Simulation summary

Mo(PF$_{3}$)$_{6}$ on Mo(110) with 4.6 preadsorbed N atoms per nm², 1.75 nm² of surface per periodic cell by rev-vdW-DF2 (remark: the search may have missed a lower arrangement of the layer) → longest Mo-P bond length in the adsorbate 2.38 Å, longest F-P bond length in the adsorbate 1.58 Å
Mo(PF$_{3}$)$_{6}$ on Si-terminated Mo$_{3}$Si(110) by rev-vdW-DF2 → longest Mo-P bond length in the adsorbate 2.38 Å, longest F-P bond length in the adsorbate 1.58 Å